Within r²SCAN+rVV10, the reaction Cl(g) + H* → HCl(g) (abstraction by a radical) at a surface C atom on H-covered diamond (110) surface (cell cross-section 1.07 nm² parallel to the surface) (remark: the surface has already gained unpaired spins) is found to have a zero-point energy correction to the adsorption energy before reaction of 0.01 eV. The etch step (*O)2SiF2 + F(g) → (*O)SiF3 + *O• (F• breaking the Si-O back bond, from the Si side; once the site has reacted with 1 HF) on amorphous SiO2 with 4.1 F per nm² (at a site where one Si atom starts bonded to F at 1.56, F at 1.57, O at 1.60, O at 1.60 Å, 1.45 nm² cell) was studied in r²SCAN+rVV10 (remark: one patch of a glass that a learned potential made; one site of one small amorphous model; the surface is metastable, as it has a lower form), where its zero-point correction to the adsorption energy before reaction equals 0.03 eV and its difference in zero-point vibrational energy between the product and the separated reactants equals 0.02 eV. The reaction N-H* + Hf(NMe2)4 → N-Hf(NMe2)3* + HNMe2 (first ligand exchange) on θ-TaN(0001) capped by a complete NH layer in place of the next N plane (cell cross-section 0.89 nm² parallel to the surface) was studied in r²SCAN+rVV10 (remark: its electronic state is in doubt), where its zero-point energy correction to the adsorption energy before reaction equals 0.01 eV and its zero-point vibrational contribution to the energy of reaction, from isolated reactants to isolated products equals 0.03 eV. Within r²SCAN+rVV10, the ligand transfer F* + Al(CH3)3 → CH3* + AlF(CH3)2, which hands CH3 to a top Al atom (originally bonded to 2 O and 2 F; already with 1 CH3 in place of as many F) on fluorinated α-Al2O3(0001) with 10.2 F/nm² (simulation cell with a 1.37 nm² cross-section parallel to the surface) (remark: the starting surface has a lower form) is found to have a zero-point correction to the adsorption energy before reaction of 0.02 eV.